{"formula": "HZO", "sg": "Pc", "case": "substitutional aluminum impurity at the hafnium site adjacent to a substitutional tungsten impurity at the hafnium site, polar orthorhombic phase, Hf and Zr in alternate (001) planes, charge 0, spin 1/2, about C1 symmetry, nucleus: W with 7 O at 1.89 to 2.29 Å, part of the defect and with the most spin", "xc": "HSE06 hybrid DFT", "remark": "transition-metal guests' couplings missed their lab check; much of the isotropic part may be the PAW potential's error; the PAW potential made test molecules' isotropic parts too large; the orbital term is left out, and may be large; the isotropic part lacks core polarization; in a test radical the isotropic part was over 25% off the all-electron value", "¹⁸³W A-tensor principal component with the smallest absolute value [MHz]": -136, "intermediate-magnitude principal value of A(¹⁸³W) [MHz]": -151, "largest-magnitude principal value of the ¹⁸³W hyperfine tensor [MHz]": -250}